DFT results

Crystal	Symmetry	Case	Theory	Result
Y2NiSi2	C2/m	-	OFR2	theoretical band gap 0.00 eV
NbFeB4	P6/mmm	neutral O interstitial (O_{i}), 24-atom cell	DFT (LDA)	density of states within about 0.4 eV of the Fermi level 0.374 states/eV per atom
Mg2Zn4SSe5	P3m1	Al-on-Zn substitution (Al_{Zn}) (site 4 of 4), 25% Al	DFT (r2SCAN)	lattice constant a 4.115 Å; lattice constant c 19.55 Å; mean distance from the doped site to its 4 nearest neighbours 2.459 Å; change in volume per atom 2.419 %
ZrTa5Ru8Ga2	P2/m	-	DFT (r2SCAN)	density 13.19 g/cm³; mean distance to the nearest neighbour 2.664 Å; lattice constant a 7.625 Å; lattice constant b 4.401 Å; lattice constant c 7.722 Å; β of the conventional cell 109.2 °